Calculations on RbCsSiTe3 in P-1 with HSE06 hybrid DFT yield a theoretical bandgap of 1.92 eV.

Calculations on NaTa6W7Sb2 in P4/mmm with r2SCAN meta-GGA yield a bulk elastic modulus of 143 GPa.

With r2SCAN meta-GGA, we obtain for the hydrogen interstitial (H_i) in VTiZr2N4 in R-3m a H–host binding energy for a single guest atom of -1.81 eV, a volume occupied by a single inserted H atom of 3.7 Å³ and a total magnetic moment of the cell with one extra H atom relative to the pristine cell of 0.16 Bohr magnetons.

Calculations on Pd6ErNaO8 in Pm-3 with r²SCAN, Reuss's bound at 300 K yield a r2SCAN Reuss-averaged bulk modulus at room temperature of 173.3 GPa.